| formula | system | method | remark | E_a from the adsorbed reactant [eV] |
|---|---|---|---|---|
| reaction Ru(PhEt)(chd)* → Ru(cyclo[C(CHCH3)CHCHCHCHCH])(chd)* + H* on Ru(0001) precovered with 3.8 NH per nm² | 1.59 nm² cell, PhEt: ethylbenzene, chd: 1,3-cyclohexadiene | RPBE//rev-vdW-DF2 | the reactant is unbound in this method, so this means little | 0.62 |
| the reaction CCCHCHCC* → CCHCHCC* + C* on Mo(111) | - | r²SCAN+rVV10//rev-vdW-DF2 | the same calculation in rev-vdW-DF2 missed its lab check | 1.19 |